DFT results

polar o-ZrO2 with 6.25% of the cations replaced by Gd and 1.56% of the O sites left vacant as compensation, (001) film at +2% biaxial strain, one quasi-random Zr30Gd2O63 cell, uniform polarization reversal with oxygen crossing the cation planes, through Pbcm; r²SCAN+rVV10 (remark: this method missed its lab check; real films switch at far lower fields); intrinsic coercive field for forward switching, from the steepest slope of the energy path: 15.0 MV/cm; intrinsic coercive field from the maximum slope of the switching path, backward: 13.7 MV/cm
Sc-doped wurtzite GaN with Sc on 33.3% of cation sites, (0001) film at +3% biaxial strain, one quasi-random Ga32Sc16N48 cell, uniform polarization reversal through the layered hexagonal structure; r²SCAN+rVV10 (remark: this method missed its lab check; real films switch at far lower fields); intrinsic coercive field for forward switching, from the steepest slope of the energy path: 16.5 MV/cm; intrinsic coercive field from the maximum slope of the switching path, backward: 16.5 MV/cm
polar o-Hf0.5Zr0.5O2 with 6.25% of the cations replaced by Ga and 1.56% of the O sites left vacant as compensation, (111) film at +1% biaxial strain, one quasi-random Hf15Zr15Ga2O63 cell, uniform polarization reversal with oxygen crossing the cation planes, through Pbcm; r2SCAN (remark: the same calculation in r2SCAN+rVV10 missed its lab check; real films switch at far lower fields); intrinsic coercive field for forward switching, from the steepest slope of the energy path: 16.5 MV/cm; intrinsic coercive field from the maximum slope of the switching path, backward: 16.5 MV/cm
polar o-HfO2 with 3.12% of the cations replaced by Ba and 1.56% of the O sites left vacant as compensation, (001) film at -2% biaxial strain, one quasi-random Hf31BaO63 cell, uniform polarization reversal with the polar and spacer layers swapping roles; r²SCAN+rVV10 (remark: this method missed its lab check; real films switch at far lower fields); intrinsic coercive field for forward switching, from the steepest slope of the energy path: 17.9 MV/cm; intrinsic coercive field from the maximum slope of the switching path, backward: 15.3 MV/cm
wurtzite GaN with Si on 6.25% of the cation sites and compensating vacancies on 2.08% of the cation sites, stress-free, one quasi-random Ga44Si3N48 cell, uniform polarization reversal through the layered hexagonal structure; LDA (remark: the same calculation in r2SCAN+rVV10 missed its lab check; real films switch at far lower fields); intrinsic coercive field for forward switching, from the steepest slope of the energy path: 40.3 MV/cm; intrinsic coercive field from the maximum slope of the switching path, backward: 40.3 MV/cm
Pca2₁ HfO2 with 25% Ti on the cation sites, stress-free, one quasi-random Hf24Ti8O64 cell, uniform polarization reversal through the tetragonal structure; PBEsol (remark: the same calculation in r2SCAN+rVV10 missed its lab check; the tetragonal structure is no minimum here, so the path may pass by others; real films switch at far lower fields); intrinsic coercive field for forward switching, from the steepest slope of the energy path: 14.3 MV/cm; intrinsic coercive field from the maximum slope of the switching path, backward: 13.0 MV/cm
polar o-HfO2 with 3.12% of the cations replaced by Mg and 1.56% of the O sites left vacant as compensation, (111) film at 0% biaxial strain, one quasi-random Hf31MgO63 cell, uniform polarization reversal with the polar and spacer layers swapping roles; r²SCAN+rVV10 (remark: this method missed its lab check; another path to the same state is lower; real films switch at far lower fields); intrinsic coercive field for forward switching, from the steepest slope of the energy path: 15.7 MV/cm; intrinsic coercive field from the maximum slope of the switching path, backward: 13.0 MV/cm
Mg/Ta co-substituted wurtzite AlN with cation-site fractions of 25% Mg and 12.5% Ta, (0001) film at +1% biaxial strain, one quasi-random Al30Mg12Ta6N48 cell, uniform polarization reversal through the layered hexagonal structure; r²SCAN+rVV10 (remark: this method missed its lab check; real films switch at far lower fields); intrinsic coercive field for forward switching, from the steepest slope of the energy path: 16.7 MV/cm; intrinsic coercive field from the maximum slope of the switching path, backward: 15.3 MV/cm
polar o-Hf0.5Zr0.5O2 with 3.12% of the cations replaced by Cd and 1.56% of the O sites left vacant as compensation, stress-free, one quasi-random Zr16Hf15CdO63 cell, uniform polarization reversal through the tetragonal structure; r2SCAN (remark: the same calculation in r2SCAN+rVV10 missed its lab check; real films switch at far lower fields); intrinsic coercive field for forward switching, from the steepest slope of the energy path: 11.2 MV/cm; intrinsic coercive field from the maximum slope of the switching path, backward: 9.8 MV/cm
Pca21-phase Hf0.5Zr0.5O2 doped with 3.12% Al and 3.12% Y (cation-site basis) and containing 1.56% compensating O vacancies (O-site basis), stress-free, one quasi-random Hf15Zr15AlYO63 cell, uniform polarization reversal through the tetragonal structure; LDA (remark: the same calculation in r2SCAN+rVV10 missed its lab check; real films switch at far lower fields); intrinsic coercive field for forward switching, from the steepest slope of the energy path: 9.0 MV/cm; intrinsic coercive field from the maximum slope of the switching path, backward: 8.5 MV/cm
polar o-HfO2 with 6.25% of the cations replaced by Sc and 1.56% of the O sites left vacant as compensation, (001) film at -3% biaxial strain, one quasi-random Hf30Sc2O63 cell, uniform polarization reversal with the polar and spacer layers swapping roles; r2SCAN (remark: the same calculation in r2SCAN+rVV10 missed its lab check; real films switch at far lower fields); intrinsic coercive field for forward switching, from the steepest slope of the energy path: 16.4 MV/cm; intrinsic coercive field from the maximum slope of the switching path, backward: 15.5 MV/cm
Pca2₁ HfO2 with 3.12% Si on the cation sites, stress-free, one quasi-random Hf31SiO64 cell, uniform polarization reversal with the polar and spacer layers swapping roles; LDA (remark: the same calculation in r2SCAN+rVV10 missed its lab check; another path to the same state is lower; real films switch at far lower fields); intrinsic coercive field for forward switching, from the steepest slope of the energy path: 18.2 MV/cm; intrinsic coercive field from the maximum slope of the switching path, backward: 18.2 MV/cm